{"compound": "Sn4Au3Rb", "space_group": "P4/mmm", "method": "phonons alone in PBEsol, at 300 K", "mean free path of electrons at 300 K [nm]": 7.0}
{"compound": "AlWSi", "space_group": "P3212", "method": "the Boltzmann equation for a metal (on r2SCAN's electron-phonon coupling, with PBEsol's spin-orbit correction)", "mean free path of electrons at 300 K [nm]": 4.2, "phonon-limited resistivity at 300 K [μΩ cm]": 52.51, "resistivity at 300 K of a square wire 8 nm wide in r2SCAN, with any correction for spin-orbit coupling [μΩ cm]": 40.9, "Drude lifetime of the electrons at 300 K in r2SCAN, with any correction for spin-orbit coupling [fs]": 9.9, "ratio of the highest to the lowest resistivity by direction in r2SCAN, with any correction for spin-orbit coupling": 2.39, "phonon-limited resistivity at 300 K along the best direction in r2SCAN, with any correction for spin-orbit coupling [μΩ cm]": 32.15}
{"compound": "AlTc2", "space_group": "I4/mmm", "method": "phonons alone in r2SCAN, at 300 K", "mean free path of electrons at 300 K [nm]": 9.7, "phonon-limited resistivity at 300 K in r2SCAN, with any correction for spin-orbit coupling [μΩ cm]": 14.26}
{"compound": "δ′-dititanium nitride", "space_group": "I41/amd", "method": "phonons alone in r2SCAN, at 300 K", "mean free path of electrons at 300 K [nm]": 5.2, "phonon-limited resistivity at 300 K [μΩ cm]": 38.29}